DFT results

Task: estimate the DFT (PBEsol) result for a neutral Sb monovacancy (V$_{Sb}$) (next to 1 Al and 3 In) in In$_6$AlP$_5$Sb$_2$ (R3m) (42-atom cell) (remark: doubtful: the moment doesn't fit the electron count, so bands are partly filled on this k-mesh).
Answer: net spin moment of the cell 0.708 μB and largest spin moment on one atom 0.058 μB